Simulation summary

compound	space group	method	result
rhombohedral Ga4Ir2RuSr	No. 166	DFT-r2SCAN	unscreened intraband plasma energy 3.65 eV; minimum Drude plasma frequency over polarization directions 1.27 eV; lowest-energy plasmon 16.36 eV; solar-weighted absorptance of an optically thick sample 48 %; visible light transmittance of a 10 nm film 27 %; width of the hyperbolic frequency range 0.24 eV
Ca2AgAu	P21/m	DFT-r2SCAN	wavelength of the reflectance dip 490 nm; dip reflectivity R_dip 55 %